First-principles data

An oxygen–gallium divacancy in beta-gallia in C2/m, no. 12 (charge 0, spin 1/2, on the Ga site with 4 O at a mean 1.84 Å and the O site with 3 Ga at a mean 1.91 Å, about Cs symmetry, nucleus: Ga with 6 O at 1.91 to 2.14 Å, 1.98 Å from the atom with the most spin, mean of 2 alike) was studied in r2SCAN on HSE06 geometries, where its quadrupole coupling eQVzz/h of ⁶⁹Ga equals 13.5 MHz and its net spin on the atom (in its Voronoi cell) equals -0.007 electrons. A Ga-site vacancy paired with Ga-site Ge in gallium(III) nitride (charge 0, spin 1, about C1 symmetry, nucleus: Ga with 4 N at 1.92 to 1.95 Å, 1.92 Å from the atom with the most spin, the higher in isotropic coupling's size of 2 such) was studied in DD-PBE0 on HSE06 geometries, where its quadrupole coupling eQVzz/h of ⁶⁹Ga equals 10.7 MHz and its net spin on the atom (in its Voronoi cell) equals -0.003 electrons. Within DD-PBE0 on HSE06 geometries, the F interstitial paired with Zn-site Mg in monoclinic indium gallium zinc oxide in P2/m, no. 10 (Ga and Zn ordered in rows, charge 0, spin 1/2, about C1 symmetry, nucleus: Ga with 5 O at 1.88 to 2.12 Å, 3.55 Å from the atom with the most spin) (remark: a lower, rearranged state exists; the sign means little, as η is near 1) is found to have a quadrupole coupling eQVzz/h of ⁶⁹Ga of -5.32 MHz.